r2SCAN+SOC run on TiMo3Te8 (P-6m2, No. 187), neutral titanium interstitial (Ti_i), 36-atom cell, from the pure elements (remark: doubtful: it includes the strain energy of another functional's geometry) finished: formation energy E_f = 1.1 eV
GGA-PBEsol run on YRhZn (P-62m), (10-10) surface, 18.3 Å film finished: WF = 3.1 eV
revM11 run on triclinic Mg2V2O7, arsenic on the oxygen site (As_O) (site 2 of 7), 7.14% As (remark: doubtful) finished: theoretical largest energy gap near the Fermi level = 7.267 eV
HSE run on cotunnite HfO2 (Pnma), Ni substituting for Hf, 1 in 8 finished: theoretical largest energy gap near the Fermi level = 2.735 eV, theoretical gap between the highest occupied and lowest unoccupied levels = 2.386 eV [experiment: undoped HfO2 (phase not stated): band gap = 5.68 eV]